Computed values

According to r2SCAN+rVV10, a free-standing (112) film of 8 cation layers cut from tetragonal (P42/nmc) Hf0.5Zr0.5O2 (indexed on a 3.6 × 3.6 × 5.2 Å cell, Hf and Zr in alternate planes, with 1 NH3 taken up on each face per 37 Å² cell) (remark: not checked against measurements; it may have no barrier to the lower form; sensitive to the arrangement of H; only metastable) has a cation interlayer relaxation Δd_7,8 vs. bulk (counted from the higher-E_vac surface) of -8.3 %.